unsupported (110) nanosheet of 10 cation layers taken from cubic rock-salt ZnO (Fm-3m), 2×2 slab model with a 51 Å² cross section, 3 H₂O added to each of its two faces by r2SCAN on r2SCAN+rVV10 geometries (remark: not checked against measurements; sensitive to the arrangement of H) => magnitude of the difference between its faces' vacuum levels 0.00 eV
amorphous HfO2 between Pt(111) electrodes, Pt atom (bonded to 1 N at 1.96 Å, 7 Pt at 2.71 to 2.83 Å and 1 Hf at 3.50 Å; bonded to the added N; in the electrode's outer plane) at interstitial N (0.9 Å outside the electrode's outer plane) in a stack by PBEsol ΔSCF on r2SCAN geometries (remark: atoms' shifts narrowly missed their lab check; one small model of the interface; the stack has a lower, rebuilt form) => core-level Pt 4f binding-energy shift (relative to the mean line inside the electrode without the defect) 0.42 eV, initial-state part of the Pt 4f shift (relative to the mean line inside the electrode without the defect) 0.09 eV, final-state (screening) part of the Pt 4f shift (relative to the mean line inside the electrode without the defect) 0.33 eV
the gas-phase dissociative ionization e⁻ + Si(SiMe3)F3 → SiF3 + SiMe3⁺ + 2 e⁻ by CCSD(T)//ωB97X-D3(BJ) (remark: not checked against measurements) => thermochemical threshold energy at 0 K 10.02 eV
(2×1)-reconstructed Ge(100) surface with each dimer atom capped by a single H, etch step (*Ge)2(*GeH)Ge(OH) + H2O(g) + NH3(g) → (*Ge)(*GeH)Ge(OH)2 + *GeH + NH3(g) (H2O breaking the Ge-Ge back bond, with NH3 as the proton's relay), cell area 1.28 nm² by RPBE//r2SCAN+rVV10 (remark: r2SCAN+rVV10 missed its lab check on barriers; a barrierless path may exist) => activation barrier (from the adsorbed state) 1.98 eV, transition-state energy (relative to the separated reactants) 1.70 eV, reverse barrier (from the adsorbed products) 0.80 eV